Crystal	Symmetry	System	Functional	Remark	Highest phonon wavenumber at q = 0 (without LO–TO splitting) [cm-1]
CrMoO6	-	two-dimensional structure	PBEsol	without LO-TO splitting	1068
SnGeSi2O8	P2/m	+2% uniaxial strain along [010]	PBE	without LO-TO splitting	863